Calculated properties

[DFT-r2SCAN] MgZr2Ti in P4/mmm, (110) surface, 4.3 Å film (remark: doubtful): average DOS within approximately ±0.2 eV of the Fermi level = 1.133 states/eV per atom
[SCAN+rVV10] WMoGe2Si2 in Amm2, Zr substituting for W, 1 in 6 (remark: doubtful: it includes the strain energy of another functional's geometry): substitution energy = -0.26 eV
[DFT-HSE06] Zr3IrGa5 in P31m, no. 157: average DOS within approximately ±0.4 eV of the Fermi level = 0.323 states/eV per atom
[DFT-PBEsol] NiSi2P3 in Imm2, (100) surface, 3.5 Å film: E_vac − E_F = 5.25 eV
[DFT-PBEsol] Ni2AgSn4 in R-3m, no. 166: average DOS within approximately ±0.2 eV of the Fermi level = 0.370 states/eV per atom, Voigt–Reuss–Hill shear modulus = 42.03 GPa, E_Hill = 109.9 GPa, elastic constant C11 = 146.6 GPa, elastic constant C12 = 68.98 GPa, elastic constant C13 = 67.33 GPa
[DFT-r2SCAN] HfTa2MoC3 in Cm: lattice constant a = 5.403 Å, b lattice parameter = 3.120 Å, unit cell dimension c = 10.42 Å, D_calc = 12.91 g/cm^3, average nearest-neighbour interatomic distance = 2.198 Å, Hf–neighbour distance averaged over the 6 closest atoms = 2.275 Å
[vdW-DF-cx] Pb7S6Se in R-3, no. 148: calculated largest spacing between adjacent energy levels near the Fermi level = 0.379 eV, calculated E_LUMO − E_HOMO = 0.379 eV
[DFT-r2SCAN] Hf2GeSiO8 in Cmm2, In substituting for Si, 1 in 4: lattice constant a = 6.510 Å, b lattice parameter = 6.538 Å, unit cell dimension c = 6.111 Å, average distance from the dopant site to its 6 nearest neighbors = 2.117 Å, volumetric strain based on volume per atom = 3.510 %
[DFT-PBEsol] gallium(III) arsenide (GaAs) in P42/mnm, no. 136: Voigt–Reuss–Hill shear modulus = 25.79 GPa, E_Hill = 68.31 GPa, elastic constant C11 = 83.65 GPa, elastic constant C12 = 61.94 GPa, elastic constant C13 = 40.36 GPa, elastic constant C33 = 133.8 GPa [measured: GaAs (F-43m): shear modulus 47 GPa (polycrystal, 298 K), Young's modulus 117 GPa]
[RPA@r²SCAN] Mg3BeC2 in Pn-3m, no. 224: E_form = 0.21 eV per atom
[DFT-PBEsol] K3CrH6 in Fm-3m, no. 225, (110) surface plane, 11.9 Å film: magnetization M = 0.30 μ_B/atom
[DFT-r2SCAN] Zr2TaRh in P4/mmm, no. 123, Sn on the Ta site (Sn(Ta)), 1 in 8: average DOS within approximately ±0.4 eV of the Fermi level = 0.857 states/eV per atom